HSE06 with spin–orbit coupling predicts that negative charge carriers (e⁻) in ZnSrO₂ [P3₁21] has a thermopower at 600 K for a doping level of 1e+18 cm⁻³ of -458 uV/K, a thermopower at 600 K for a doping level of 1e+19 cm⁻³ of -264 uV/K and a thermopower at 600 K for a doping level of 1e+20 cm⁻³ of -100 uV/K.
r²SCAN gives GaPd₂Hf₂Sb [I4̄2d] an rms displacement of Hf along c at 298 K of 0.067 angstrom, a Hf RMS displacement ⊥ c at 298 K of 0.068 angstrom, an rms displacement of Pd along c at 298 K of 0.070 angstrom, a Pd RMS displacement ⊥ c at 298 K of 0.070 angstrom, an rms displacement of Ga along c at 298 K of 0.074 angstrom and a Ga RMS displacement ⊥ c at 298 K of 0.078 angstrom.
r²SCAN predicts that IrPSe [Pca2₁] (at a temperature of 600 K) has a median free path of the heat carriers of 63 nm, a median group speed of heat-conducting phonon modes of 3.1 km/s and a median lifetime of heat-carrying phonons of 20 ps.
HSE06 with spin–orbit coupling predicts that negative charge carriers (e⁻) in Li₂SiO₃ [Cmc2₁] has a thermopower at 900 K for a doping level of 1e+18 cm⁻³ of -562 uV/K, a thermopower at 900 K for a doping level of 1e+19 cm⁻³ of -365 uV/K and a thermopower at 900 K for a doping level of 1e+20 cm⁻³ of -179 uV/K.
r²SCAN predicts that chalcopyrite MgSiP2 [I-42d] has a cV(298 K) of 0.723 J g⁻¹ K⁻¹.
r²SCAN gives Bi3SnO7 [C2221] (remark: has imaginary modes; without LO-TO splitting) a highest phonon wavenumber at q = 0 (without LO–TO splitting) of 696 cm⁻¹.
r²SCAN gives Al₃NdPb₂O₈ [Pn3̄m] a vibrational Helmholtz energy A_vib at 50 K of 69 meV atom⁻¹, a vibrational Helmholtz energy A_vib at 100 K of 66 meV atom⁻¹, a vibrational Helmholtz energy A_vib at 200 K of 54 meV atom⁻¹, a vibrational Helmholtz energy A_vib at 298 K of 34 meV atom⁻¹, a vibrational Helmholtz energy A_vib at 600 K of -62 meV atom⁻¹ and a vibrational Helmholtz energy A_vib at 1000 K of -244 meV atom⁻¹.
r²SCAN with spin–orbit coupling gives p-type carriers in Sr₂TeF₂ [I4/mmm] a thermopower at room temperature for a doping level of 1e+18 cm⁻³ of 683 uV/K, a thermopower at room temperature for a doping level of 1e+19 cm⁻³ of 484 uV/K, a thermopower at room temperature for a doping level of 1e+20 cm⁻³ of 287 uV/K and a thermopower at room temperature for a doping level of 1e+21 cm⁻³ of 102 uV/K.
r²SCAN predicts that Cd4Be3Si3O12Te [P-43n] (at 600 K) has a third-order anharmonic force in classically sampled thermal configurations as a percent of the harmonic force of 21, a 100 × τ_4ph⁻¹/τ_total⁻¹ for heat-carrying modes of 16 and a coherence contribution to lattice thermal conductivity in percent of 25.
r²SCAN with spin–orbit coupling gives electrons in Ca2HfO4 [Pbam] a thermopower at room temperature for a doping level of 1e+18 cm⁻³ of -458 uV/K, a thermopower at room temperature for a doping level of 1e+19 cm⁻³ of -264 uV/K, a thermopower at room temperature for a doping level of 1e+20 cm⁻³ of -101 uV/K and a thermopower at room temperature for a doping level of 1e+21 cm⁻³ of -28 uV/K.
r²SCAN+rVV10 predicts that MgAs₂F₁₂ [P1̄] has a √⟨u_a²⟩ of F at 298 K of 0.130 angstrom, an rms vibrational amplitude of F in the b direction at 298 K of 0.122 angstrom and an rms displacement of F along c at 298 K of 0.134 angstrom.
r²SCAN gives Ca3SbBO3 [P63/mmc] (at 300 K) a phononic part of the thermal conductivity of 2.7 W/m-K, a monoisotopic lattice thermal conductivity of 2.8 W/m-K, a lattice thermal conductivity at a grain size of 100 nm of 2.0 W/m-K, a phonon thermal diffusivity Dph of 1.6 mm²/s, a CV of 1.75 MJ/(m³ K) and a heat-capacity-weighted anharmonic linewidth (% of frequency) of 4.2.
r²SCAN+rVV10 predicts that ZrHf₂S₆ [C2/m] (at a temperature of 300 K) has a median phonon group velocity (heat-carrying modes, minimum-κ direction) of 1.6 km/s and a median lifetime of heat-carrying phonons along the direction of lowest thermal conductivity of 51 ps.
r²SCAN with spin–orbit coupling gives electrons in BaSe2S [P-421m] a thermopower at 600 K for a doping level of 1e+18 cm⁻³ of -571 uV/K, a thermopower at 600 K for a doping level of 1e+19 cm⁻³ of -374 uV/K, a thermopower at 600 K for a doping level of 1e+20 cm⁻³ of -190 uV/K and a thermopower at 600 K for a doping level of 1e+21 cm⁻³ of -87 uV/K.
r²SCAN predicts that AlN [F4̄3m] has an Al-projected mean phonon frequency of 439 cm⁻¹ and a N-projected mean phonon frequency of 626 cm⁻¹.
r²SCAN gives Rb3Sc(OH)6 [R-3c] (remark: has imaginary modes) a largest imaginary phonon frequency of -82 cm⁻¹, a phonon cutoff frequency of 3808 cm⁻¹ and a highest Γ-point LO phonon wavenumber of 3808 cm⁻¹.